Computed values

compound; space group; theory; result
Al1 In1 O3; P63/mmc, no. 194; LDA; mean atomic volume 10.6 Å³ per atom
In3Al2P3As2; Imm2; r2SCAN+rVV10; ΔHf -0.47 eV/atom